crystal	system	theory	remark	activation barrier from reactants adsorbed at infinite separation [eV]
the reaction CCHCH2CHCCH2CH2CO* + O* → CCHCH2CHCCHCH2CO* + OH* on Ir(111)	-	r2SCAN+rVV10//rev-vdW-DF2	the same calculation in rev-vdW-DF2 missed its lab check	1.34
IrCl(CO)3 + AlH2 → Ir(CO)3 + AlH2Cl reaction with all species adsorbed on Al/Ir-terminated IrAl(110)	-	RPBE//rev-vdW-DF2	a bond is so stretched that an adsorbate may be little more than its pieces; the barrier may be far too high, as the path may not begin at the reactant's lowest pose; only an estimate, as no saddle converged	0.80
hydrogen-transfer step NH3* + Me-amd* → NH2* + HMe-amd* over Rh(111)	HMe-amd: N,N'-dimethylacetamidine, Me-amd: N,N'-dimethylacetamidinate	RPBE//rev-vdW-DF2	-	1.14
surface reaction Zn(C2H5)2(ads) + MoO2I2(ads) → Zn(C2H5)2I(ads) + MoO2I(ads) on Mo(110)	-	r2SCAN+rVV10//rev-vdW-DF2	the same calculation in rev-vdW-DF2 missed its lab check; only an estimate, as no saddle converged; a reactant or product has no intact minimum	1.06
Co(CH2CHCH2)* + O* → Co(CH2CHCH)* + OH* on Co(0001)	-	r2SCAN+rVV10//rev-vdW-DF2	the same calculation in rev-vdW-DF2 missed its lab check	0.99
the reaction Ru(acac)3* + O* → Ru(CH3C(O)CHC(CH2)O)(acac)2* + OH* on Ru(0001)	acac: acetylacetonate	RPBE//rev-vdW-DF2	an adsorbed state has a lower form, perhaps behind a barrier; the barrier may be too low, as DFT didn't follow the whole path	1.12
reaction RhF* + H* → Rh* + HF* on Si-terminated MnP-type RhSi(011) (axes b < a < c)	-	optB88-vdW//rev-vdW-DF2	the same calculation in rev-vdW-DF2 missed its lab check; a bond is so stretched that an adsorbate may be little more than its pieces; the saddle is only one stage's, and another may be higher; the barrier may be far too high, as the path may not begin at the reactant's lowest pose; the path may not begin at the reactant's pose; DFT didn't follow the whole path	1.11
SiCH3* + H* → CH4* + Si* on the Ni-terminated δ-Ni2Si(100) surface (b < a < c)	-	rev-vdW-DF2	this method missed its lab check	2.02
N(CH3)2* + O* → CH3NCH2* + OH* on W(110)	-	optB88-vdW//rev-vdW-DF2	the same calculation in rev-vdW-DF2 missed its lab check	1.40
reaction Ti(CH3)2Cp2* + H* → Ti(CH3)Cp2* + CH4* on Si-terminated C54-TiSi2(111)	-	optB88-vdW//rev-vdW-DF2	the same calculation in rev-vdW-DF2 missed its lab check	1.04
surface reaction NH3(ads) + I(ads) → NH2(ads) + HI(ads) on Ni/Si-terminated NiSi(111)	-	rev-vdW-DF2	this method missed its lab check	1.51
reaction of Ti(N(CH3)2)2Cl2* with AlCl3* to give Ti(N(CH3)2)2Cl* and AlCl4* on Al-terminated γ-TiAl(110)	-	r2SCAN+rVV10//rev-vdW-DF2	the same calculation in rev-vdW-DF2 missed its lab check; the slab's lower magnetic state isn't used; further bonds break past the saddle	1.03
OCHNCHO* + O* → OCHNCO* + OH* on Cu(111)	-	rev-vdW-DF2	this method missed its lab check	1.55
reaction MoO2Br2* + Si* → MoO2Br* + SiBr* on Si-terminated hexagonal MoSi2(10-11)	-	rev-vdW-DF2	this method missed its lab check	0.83
the reaction Rh(CH2CHCH2)2* + H* → Rh(CH2CHCH2)* + CH3CHCH2* on Al/Rh-terminated RhAl(110)	-	r2SCAN+rVV10//rev-vdW-DF2	the same calculation in rev-vdW-DF2 missed its lab check	0.97
reaction Hf(N(CH3)2)* + H* → Hf* + HN(CH3)2* on Si-terminated HfSi(210) (axes b < c < a)	-	optB88-vdW//rev-vdW-DF2	the same calculation in rev-vdW-DF2 missed its lab check; a lower minimum lies just before the saddle; only an estimate, as no saddle converged	1.30